According to ωB97M-V//r2SCAN+rVV10, AlCl3 adsorbed on bare α-Al2O3(1-102) (coverage 0.82 per nm², intact) (remark: not checked against measurements) has an E(adsorbate/surface) − E(surface) − ½E(Al2Cl6) of -3.04 eV.